DFT results

Calculations on magnesium tetraboride (space group Pnma) with r2SCAN yield a magnetic moment of 0.0 μB per atom.

Calculations on Bi₁₂TiO₂₀ (space group I23) with r2SCANh yield a magnetic moment of 0.0 μB per atom.